First-principles data

According to transition-state theory on rev-vdW-DF2//r2SCAN+rVV10, the reaction [C5H13O2Si]* + Ru(tmm)(CO)3 → [C5H13O2Si]Ru(tmm)(CO)2* + CO (Ru(tmm)(CO)3 = tricarbonyl(trimethylenemethane)ruthenium) at a full inhibitor layer of trimethoxy(propyl)silane (bound by Si(nPr)(OMe)3 → SiC5H13O2* + CH2O* + ½ H2; 2.0 per nm²) on pristine Mo(110) (1.54 nm² periodic slab, gas held at 10 Pa) (remark: not checked against measurements; from a constrained structure, not a true saddle; the final products' energy is unknown; with estimated vibrations) has a common logarithm of the net per-site reaction rate in s⁻¹ at 150 °C, competition from other reactions ignored of -20.2 and a common logarithm of the net per-site reaction rate in s⁻¹ at 250 °C, competition from other reactions ignored of -16.9.
According to transition-state theory on rev-vdW-DF2//r2SCAN+rVV10, the reaction Hf(NMe2)4 → C8H23HfN4* + H* (by C-H scission; Hf(NMe2)4 = tetrakis(dimethylamido)hafnium) at a full inhibitor layer of aniline (bound by aniline → C6H6N* + ½ H2; 3.0 per nm²), less one molecule per cell, on bare Rh(111) (0.99 nm² cell, gas at 10 Pa) (remark: not checked against measurements; assumes that the H is carried off; its electronic state is in doubt; r2SCAN+rVV10's magnetism here may be an artefact; with estimated vibrations) has a common logarithm of the net per-site reaction rate in s⁻¹ at 150 °C, competition from other reactions ignored of 3.8, a common logarithm of the net per-site reaction rate in s⁻¹ at 250 °C, competition from other reactions ignored of 1.9 and a common logarithm of the net per-site reaction rate in s⁻¹ at 350 °C, competition from other reactions ignored of 0.6.
At the transition-state theory on HSE06-D3(BJ)//r2SCAN+rVV10 level, the reaction HfI4 → HfI4* (between the inhibitors) at a full inhibitor layer of (dimethylamino)trimethylsilane (bound by SiMe3(NMe2) + H* → SiC3H9* + C2H7N; 2.5 per nm²), less one molecule per cell, on a-HfO2 with an OH site density of 6.7 sites/nm² (1.19 nm² periodic slab, gas held at 10 Pa) (remark: not checked against measurements; a higher saddle may lie on the way; a lower path may exist; from a constrained structure, not a true saddle; one patch of a glass that a learned potential made; the top may be a constrained point on the way into the layer; with estimated vibrations) shows a common logarithm of the net per-site reaction rate in s⁻¹ at 150 °C, competition from other reactions ignored of 0.3 and a common logarithm of the net per-site reaction rate in s⁻¹ at 250 °C, competition from other reactions ignored of 2.7.
At the transition-state theory on r2SCAN+rVV10 level, the reaction [C4H9S]* + Ru(acac)2(CO)2 → [C4H9S]Ru(acac)2(CO)* + CO (Ru(acac)2(CO)2 = bis(acetylacetonato)dicarbonylruthenium) at a full inhibitor layer of butanethiol (bound by BuSH → C4H9S* + ½ H2; 5.6 per nm²), less one molecule per cell, on clean (100) surface of TiN (1.78 nm² periodic slab, gas held at 10 Pa) (remark: not checked against measurements; a higher saddle may lie on the way; a structure isn't fully relaxed; from a constrained structure, not a true saddle; its electronic state is in doubt; the products lie above the transition state; the reference layer relaxed to a lower form; with estimated vibrations) shows a common logarithm of the net per-site reaction rate in s⁻¹ at 150 °C, competition from other reactions ignored of -39.4, a common logarithm of the net per-site reaction rate in s⁻¹ at 250 °C, competition from other reactions ignored of -32.1 and a common logarithm of the net per-site reaction rate in s⁻¹ at 350 °C, competition from other reactions ignored of -27.1.
At the transition-state theory on rev-vdW-DF2//r2SCAN+rVV10 level, the reaction Al(iBu)3 → Al(iBu)2* + iBu* (Al(iBu)3 = triisobutylaluminium) at a full inhibitor layer of aniline (bound by aniline → C6H6N* + ½ H2; 2.7 per nm²), less one molecule per cell, on pristine W(110) (1.48 nm² periodic slab, gas held at 10 Pa) (remark: not checked against measurements; from a constrained structure, not a true saddle; the product can fall back, so it assumes a further step that takes 1 s; with estimated vibrations) shows a common logarithm of the net per-site reaction rate in s⁻¹ at 150 °C, competition from other reactions ignored of 0.7, a common logarithm of the net per-site reaction rate in s⁻¹ at 250 °C, competition from other reactions ignored of -0.9 and a common logarithm of the net per-site reaction rate in s⁻¹ at 350 °C, competition from other reactions ignored of -3.4.
At the transition-state theory on r2SCAN+rVV10 level, the reaction Ge-H* + MoOCl4 → Ge-(MoOCl4·H)* on H-capped germanium (100)-(2×1) surface, one H on each atom of the dimers (1.28 nm² periodic slab, gas held at 10 Pa) (remark: this method missed its lab check on sticking probabilities; a higher saddle may lie on the way; an electron probably moves on adsorption; the product can fall back, so it assumes a further step that takes 1 s; with estimated vibrations) shows a common logarithm of the net per-site reaction rate in s⁻¹ at 150 °C, competition from other reactions ignored of -11.8, a common logarithm of the net per-site reaction rate in s⁻¹ at 250 °C, competition from other reactions ignored of -12.1, a common logarithm of the net per-site reaction rate in s⁻¹ at 350 °C, competition from other reactions ignored of -12.3 and a common logarithm of the net per-site reaction rate in s⁻¹ at 450 °C, competition from other reactions ignored of -12.4.
At the transition-state theory on r2SCAN+rVV10 level, the reaction [C6H6N]* + CoCp(CO)2 → C5H5* + [C6H6N]Co(CO)2 (CoCp(CO)2 = dicarbonyl(cyclopentadienyl)cobalt) at a full inhibitor layer of aniline (bound by aniline → C6H6N* + ½ H2; 5.4 per nm²), less one molecule per cell, on pristine Cu(111) (1.48 nm² periodic slab, gas held at 10 Pa) (remark: not checked against measurements; a higher saddle may lie on the way; a lower path may exist; an inhibitor lifts off the surface, over an unknown barrier; from a constrained structure, not a true saddle; with estimated vibrations) shows a common logarithm of the net per-site reaction rate in s⁻¹ at 150 °C, competition from other reactions ignored of -24.6, a common logarithm of the net per-site reaction rate in s⁻¹ at 250 °C, competition from other reactions ignored of -20.0 and a common logarithm of the net per-site reaction rate in s⁻¹ at 350 °C, competition from other reactions ignored of -16.9.
According to transition-state theory on optB88-vdW//r2SCAN+rVV10, the reaction [C5H6O2]H* + CoCp2 → [C5H6O2]Co(C5H5)* + CpH (CoCp2 = bis(cyclopentadienyl)cobalt) at a full inhibitor layer of acetylacetone (enol) (bound by Hacac → C5H7O2* + ½ H2; 2.5 per nm²), less one molecule per cell, on pristine Ru(0001) (1.57 nm² periodic slab, gas held at 10 Pa) (remark: not checked against measurements; a structure isn't fully relaxed; from a constrained structure, not a true saddle; the final products' energy is unknown; with estimated vibrations) has a common logarithm of the net per-site reaction rate in s⁻¹ at 150 °C, competition from other reactions ignored of -20.8, a common logarithm of the net per-site reaction rate in s⁻¹ at 250 °C, competition from other reactions ignored of -15.8 and a common logarithm of the net per-site reaction rate in s⁻¹ at 350 °C, competition from other reactions ignored of -13.4.
At the transition-state theory on optB88-vdW//r2SCAN+rVV10 level, the reaction Si-H* + HfCp(NMe2)3 → Si-Hf(C5H5)(NMe2)2* + HNMe2 (HfCp(NMe2)3 = (cyclopentadienyl)tris(dimethylamido)hafnium) on Si(100)-(2×1), with one NH2 and one H on each dimer, and every NH2 on the same side of the row (1.18 nm² cell, gas at 10 Pa) (remark: r2SCAN+rVV10 missed its lab check on sticking probabilities; a lower path may exist; with estimated vibrations) shows a common logarithm of the net per-site reaction rate in s⁻¹ at 150 °C, competition from other reactions ignored of -4.8, a common logarithm of the net per-site reaction rate in s⁻¹ at 250 °C, competition from other reactions ignored of -4.9, a common logarithm of the net per-site reaction rate in s⁻¹ at 350 °C, competition from other reactions ignored of -4.9 and a common logarithm of the net per-site reaction rate in s⁻¹ at 450 °C, competition from other reactions ignored of -4.9.
According to transition-state theory on rev-vdW-DF2//r2SCAN+rVV10, the reaction MoF6 → MoF5* + F* at a full inhibitor layer of (dimethylamino)trimethylsilane (bound by SiMe3(NMe2) + H* → SiC3H9* + C2H7N; 2.7 per nm²) on a-Al2O3 with an OH site density of 7.2 sites/nm² (1.11 nm² periodic slab, gas held at 10 Pa) (remark: not checked against measurements; one patch of a glass that a learned potential made; the slab has a lower form; with estimated vibrations) has a common logarithm of the net per-site reaction rate in s⁻¹ at 250 °C, competition from other reactions ignored of -21.8 and a common logarithm of the net per-site reaction rate in s⁻¹ at 400 °C, competition from other reactions ignored of -17.3.
At the transition-state theory on rev-vdW-DF2//r2SCAN+rVV10 level, the reaction Ru(dmpd)* + H2 → RuH(dmpd)* + H* (with that H on an atom that held the fragment) on amorphous Si3N4 with 4.3 NH2 and 4.3 NH per nm², carrying the product of N-H* + Ru(dmpd)2 → N-Ru(dmpd)* + Hdmpd (1.16 nm² cell, gas at 10 Pa) (remark: not checked against measurements; its edge-sharing tetrahedra may be unusually reactive; one patch of a glass that a learned potential made; the precursor's own reaction is doubtful; the product can fall back, so it assumes a further step that takes 1 s; the slab has a lower form) shows a common logarithm of the net per-site reaction rate in s⁻¹ at 150 °C, competition from other reactions ignored of -10.0, a common logarithm of the net per-site reaction rate in s⁻¹ at 250 °C, competition from other reactions ignored of -10.1, a common logarithm of the net per-site reaction rate in s⁻¹ at 350 °C, competition from other reactions ignored of -10.2 and a common logarithm of the net per-site reaction rate in s⁻¹ at 450 °C, competition from other reactions ignored of -10.3.
At the transition-state theory on r2SCAN+rVV10 level, the reaction HfCp(NMe2)3 → Hf(C5H5)(NMe2)2* + NMe2* (HfCp(NMe2)3 = (cyclopentadienyl)tris(dimethylamido)hafnium) on native cobalt oxide, modelled as wurtzite CoO(0001) with 5.7 bridging OH/nm² (1.40 nm² periodic slab, gas held at 10 Pa) (remark: this method missed its lab check on sticking probabilities; a lower path may exist; includes a rearrangement of the surface; the product can fall back, so it assumes a further step that takes 1 s; with estimated vibrations) shows a common logarithm of the net per-site reaction rate in s⁻¹ at 150 °C, competition from other reactions ignored of 1.3, a common logarithm of the net per-site reaction rate in s⁻¹ at 250 °C, competition from other reactions ignored of -1.2, a common logarithm of the net per-site reaction rate in s⁻¹ at 350 °C, competition from other reactions ignored of -4.2 and a common logarithm of the net per-site reaction rate in s⁻¹ at 450 °C, competition from other reactions ignored of -6.3.